First-principles data

- Hf$_5$In$_2$ (space group No. 2), Pb-for-In substitution (PbIn), site fraction 1/8: HSE06 (remark: doubtful: it includes the strain energy of another functional's geometry) energy of substitution 0.28 eV
- PtNi$_3$Al$_4$ (space group No. 139): HSE06 N(E) within ~0.2 eV of E$_F$ 0.307 states/eV per atom